{"compound": "Ba2DySbO6", "space_group": "Fm-3m", "method": "PBEsol", "remark": "4f moments left out", "total magnetic moment per atom [μB/atom]": 0.00}
{"compound": "Cs4Na3NbAs4", "space_group": "P-42m", "method": "r2SCAN", "total magnetic moment per atom [μB/atom]": 0.00}